DFT results

Ru(C2H5)Cp(CO)2 adsorbed on Ru(0001) precovered with 7.5 NH per nm², 1.59 nm² cell by optB88-vdW//rev-vdW-DF2 (remark: the same calculation in rev-vdW-DF2 missed its lab check on clean surfaces) => adsorption energy (negative values indicate binding) -1.75 eV, adsorption energy relative to that on the clean surface (positive = destabilized) 0.90 eV
cyclo[C(CH2CH3)(SiCl3)CHCHCHCH]/NiSi2(111) adsorption system (Si-terminated surface) by rev-vdW-DF2 (remark: this method missed its lab check) => adsorption energy (negative values indicate binding) -0.94 eV, E_f (vs. CH4(g), SiH4(g), HCl(g), H2(g)) 3.70 eV
GaCl3 adsorbed on α-quartz SiO2(0001) with 9.7 geminal silanols per nm², coverage 0.70 per nm², intact by ωB97M-V//r2SCAN+rVV10 (remark: the same calculation in r2SCAN+rVV10 missed its lab check; counts from the monomer, though the vapour can be largely dimers) => E_ads (negative for stable adsorption) -1.20 eV
atomic F adsorbate on non-crystalline Al2O3 with 7.2 OH per nm², coverage of 0.90 nm⁻² by ωB97M-V//r2SCAN+rVV10 (remark: not checked against measurements; one small patch, and a learned potential made the glass; the surface is metastable, as it has a lower form; a bond of the surface opens) => E_ads (negative for stable adsorption) -2.16 eV, adsorption energy referenced to half a gas-phase F2 molecule -1.34 eV
H2S on NH2/H-terminated Si(100)-(2×1), one of each per dimer, with the NH2 groups all on one side of the dimer row, molecular adsorbate, areal density 0.85 nm⁻² by rev-vdW-DF2//r2SCAN+rVV10 (remark: not checked against measurements) => E_ads (negative for stable adsorption) -0.33 eV
SiCl(CH3)3/Cu(111) adsorption system by r2SCAN+rVV10//rev-vdW-DF2 (remark: the same calculation in rev-vdW-DF2 missed its lab check) => adsorption energy (negative values indicate binding) -0.59 eV, E_f (vs. CH4(g), SiH4(g), HCl(g), H2(g)) -0.93 eV
AsH3 on a-Si3N4 with 4.3 NH2 and 4.3 NH per nm², molecular adsorbate, areal density 0.86 nm⁻² by ωB97M-V//r2SCAN+rVV10 (remark: not checked against measurements; one small patch, and a learned potential made the glass; the surface is metastable, as it has a lower form) => E_ads (negative for stable adsorption) -0.39 eV
SiH2Cl2 on bare alpha-MoO3(010), molecular adsorbate, areal density 0.77 nm⁻² by rev-vdW-DF2//r2SCAN+rVV10 (remark: not checked against measurements; at best metastable, as a reacted form is lower in r2SCAN+rVV10) => E_ads (negative for stable adsorption) -0.24 eV
ZrCl3 adsorbed on Si-terminated ZrSi2(021) (axes c < a < b) by rev-vdW-DF2 (remark: this method missed its lab check) => adsorption energy (negative values indicate binding) -3.45 eV, reaction energy of formation from solid zirconium, gaseous HCl and gaseous H2 -6.15 eV
(benzene)(1,3-cyclohexadiene)ruthenium adsorbed on bare Cu2O(111), molecular adsorbate, areal density 0.81 nm⁻² by r2SCAN+rVV10 (remark: not checked against measurements; partly dissociated, with a bond stretched by over 18%) => E_ads (negative for stable adsorption) -1.54 eV
SiMe3(OMe) adsorbed on TiN(111), with a full layer of O in the places of the next N, molecular adsorbate, areal density 1.08 nm⁻² by rev-vdW-DF2 (remark: not checked against measurements; an idealized termination; a bond of the surface opens) => E_ads (negative for stable adsorption) -0.74 eV
SiClF3 on the Si-terminated (10-12) surface of NbSi2 by RPBE//rev-vdW-DF2 (remark: the same calculation in rev-vdW-DF2 missed its lab check) => adsorption energy (negative values indicate binding) 0.12 eV, E_f (vs. HF(g), SiH4(g), HCl(g), H2(g)) -4.04 eV